| formula | system | method | remark | result |
|---|---|---|---|---|
| a-InGaZnO (In:Ga:Zn = 10:1:1) | O atom (neighbours In at 2.13 Å (which has 6 O), In at 2.16 Å (5 O), In at 2.16 Å (6 O), In at 2.23 Å (5 O); 2.61 Å from the defect) at interstitial H (charge -1; as H on metal; nearest metals In at 1.8 Å, In at 2.1 Å, In at 2.8 Å, In at 2.8 Å and In at 2.8 Å) | r2SCAN meta-GGA | such values missed their lab check; a learned potential made the glass; usually not the lowest form at this charge | nuclear quadrupole coupling constant C_Q of ¹⁷O -1.39 MHz; EFG tensor asymmetry 0.50 |
| a-InGaZnO₄ (low density, 5.24 g/cc) | O atom (bonded to 1 In, 1 Ga and 2 Zn at 1.94 to 2.20 Å), defect-free, quenched sample 7 | r2SCAN with semicore states | such values missed their lab check; a learned potential made the glass | nuclear quadrupole coupling constant C_Q of ¹⁷O 2.82 MHz |
| amorphous In2O3 | O atom (bonded to 4 In; 2.88 Å from the defect) at an O vacancy holding one H (charge +1; as H on metal; the missing O was bonded to 3 In; nearest metals In at 2.3 Å, In at 2.7 Å, In at 2.8 Å, In at 2.8 Å and In at 3.6 Å) | HSE06 on r2SCAN geometries | such values missed their lab check; a learned potential made the glass | nuclear quadrupole coupling constant C_Q of ¹⁷O -2.34 MHz |
| a-InGaZnO (In:Ga:Zn = 3:1:2) | O atom (bonded to 3 In and 1 Ga at 2.11 to 2.32 Å), defect-free, quenched sample 4 | LAK on r2SCAN geometries | such values missed their lab check; a learned potential made the glass | nuclear quadrupole coupling constant C_Q of ¹⁷O 1.92 MHz |
| a-InGaZnO (In:Ga:Zn = 1:1:4) | O atom (bonded to 1 In, 1 Ga and 2 Zn; 2.67 Å from the defect) at interstitial H (charge +1; as a hydroxyl; nearest metals Zn at 2.3 Å, Zn at 2.4 Å, Zn at 2.4 Å, In at 2.5 Å and Zn at 2.6 Å) | HSE06 on r2SCAN geometries | such values missed their lab check; a learned potential made the glass; includes a lasting rearrangement of the glass | nuclear quadrupole coupling constant C_Q of ¹⁷O 1.66 MHz |
| a-GaZnO (Ga:Zn = 1:2) | O atom (bonded to 2 Ga and 2 Zn; 3.18 Å from the defect) at an O vacancy holding two H (charge +2; as one H on metal and a hydroxyl; the missing O was bonded to 2 Ga and 1 Zn; nearest metals Ga at 1.8 Å, Ga at 1.9 Å, Zn at 2.3 Å, Zn at 2.7 Å and Zn at 3.6 Å) | HSE06 on r2SCAN geometries | such values missed their lab check; a learned potential made the glass | nuclear quadrupole coupling constant C_Q of ¹⁷O -1.50 MHz |
| a-InGaZnO (In:Ga:Zn = 5:1:3) | O atom (bonded to 2 In and 2 Zn; 2.82 Å from the defect) at an O vacancy holding one H (charge +1; as H on metal; the missing O was bonded to 3 In and 1 Ga; nearest metals Ga at 1.8 Å, In at 2.2 Å, In at 2.3 Å, In at 2.3 Å and In at 3.4 Å) | HSE06 on r2SCAN geometries | such values missed their lab check; a learned potential made the glass; the sign means little, as η is near 1 | nuclear quadrupole coupling constant C_Q of ¹⁷O 2.61 MHz |
| a-InZnO (In:Zn = 1:2) | O atom (bonded to 1 In and 3 Zn; 2.73 Å from the defect) at interstitial H (charge +1; as a hydroxyl; nearest metals Zn at 2.3 Å, Zn at 2.4 Å, In at 2.4 Å, Zn at 2.4 Å and In at 2.8 Å) | r2SCAN meta-GGA | such values missed their lab check; a learned potential made the glass | nuclear quadrupole coupling constant C_Q of ¹⁷O 2.23 MHz; EFG tensor asymmetry 0.86 |
| a-InGaZnO (In:Ga:Zn = 2:2:1) | O atom (bonded to 1 In and 2 Ga; 3.50 Å from the defect) at interstitial H (charge -1; as a hydroxyl; nearest metals Zn at 2.4 Å, Zn at 2.5 Å, In at 2.8 Å, In at 2.9 Å and In at 2.9 Å) | LAK on r2SCAN geometries | such values missed their lab check; a learned potential made the glass; metals trap two of the electrons, and in HSE06 such forms are almost never as stable as charge +1; includes a lasting rearrangement of the glass | nuclear quadrupole coupling constant C_Q of ¹⁷O 4.26 MHz |
| a-InGaZnO (In:Ga:Zn = 2:1:1) | O atom (bonded to 3 In; 3.22 Å from the defect) at interstitial H (charge +1; as a hydroxyl; nearest metals Zn at 2.5 Å, In at 2.7 Å, In at 2.8 Å, In at 3.2 Å and In at 3.2 Å) | LAK on r2SCAN geometries | such values missed their lab check; a learned potential made the glass | nuclear quadrupole coupling constant C_Q of ¹⁷O 5.70 MHz |
| a-InZnO (In:Zn = 1:1) | O atom (bonded to 1 In and 3 Zn at 1.91 to 2.25 Å), defect-free, quenched sample 2 | HSE06 on r2SCAN geometries | such values missed their lab check; a learned potential made the glass; the sign means little, as η is near 1 | nuclear quadrupole coupling constant C_Q of ¹⁷O -1.23 MHz |
| a-InGaZnO (In:Ga:Zn = 1:3:6) | O atom (bonded to 2 Ga and 1 Zn; 3.76 Å from the defect) at interstitial H (charge -1; as a hydroxyl; nearest metals Zn at 2.5 Å, Zn at 2.6 Å, Zn at 2.7 Å, Ga at 2.8 Å and Ga at 2.8 Å) | r2SCAN meta-GGA | such values missed their lab check; a learned potential made the glass; metals trap two of the electrons, and in HSE06 such forms are almost never as stable as charge +1 | nuclear quadrupole coupling constant C_Q of ¹⁷O 5.69 MHz; EFG tensor asymmetry 0.59 |